First-principles data

Compound & Case & Theory & Bader charge on Mn for defect charge state q = +4 [e] & Bader charge on Mn for defect charge state q = +2 [e] & Bader charge on Mn for defect charge state q = +1 [e] \\
\hline
corundum-type Ga$_{2}$O$_{3}$ & Mn in an interstitial position & DFT-r2SCAN & 1.93 & 1.44 & 1.10 \\